{"compound": "gas-phase ion-pair formation e⁻ + BH3(NHMe2) → BH2(NHMe2)⁺ + H⁻ + e⁻", "method": "r2SCAN-D4//ωB97X-D3(BJ)", "remark": "not checked against measurements", "thermochemical threshold energy at 0 K [eV]": 8.91}
{"compound": "cubic zinc-blende Al₀.₇₅Sc₀.₂₅N with 2.08% of the cations substituted by Ca and 2.08% by Zr", "system": "zero pressure, one Al₃₄Sc₁₂ZrCaN₄₈ SQS", "method": "HSE06 on r2SCAN+rVV10 geometries", "remark": "not checked against measurements", "energy relative to the wurtzite phase [meV per formula unit]": 120.0}
{"compound": "[Pt(C₃H₄N₂)(H₂O)₃]2+ in water", "system": "square planar, singlet, ligand bound by 1 ring N, protonated at ring N; ligand, in any protonation state: pyrazole", "method": "B3LYP-D4/C-PCM with no outer waters", "O-H bond length of the most positive H [Å]": 0.976, "zero-point energy [kJ/mol]": 397.6, "coordination number of Pt": 4}
{"compound": "a-In–Ga–Zn–O with cation ratio In:Ga:Zn = 1:1:2", "system": "Zn atom (bonded to 4 O at 1.92 to 2.05 Å), pristine structure from quench run 5", "method": "LAK on r2SCAN geometries", "remark": "such values missed their lab check; a learned potential made the glass", "quadrupole coupling C_Q of ⁶⁷Zn [MHz]": -20.5}